Crystal & Space group & Case & Functional & Remark & Result & lab value \\
\hline
ordered NbW0.5Mo0.5S4 & Cm & under uniaxial strain of -1.5% in the [001] direction & PBE+D3(BJ) & doubtful & density of states within about 0.4 eV of the Fermi level 0.441 states/eV per atom & - \\
CdClHSe & P63mc & - & GW (G0W0 from PBE) & - & theoretical band gap 3.05 eV & - \\
zinc-blende BP & F-43m & - & DFT-HSE06 & - & theoretical band gap 2.15 eV & band gap 2.1 eV (zincblende, 300 K) \\
C2Cd2Co3Ni3 & P-4m2 & - & DFT-PBEsol & - & density of states within about 0.2 eV of the Fermi level 0.727 states/eV per atom & - \\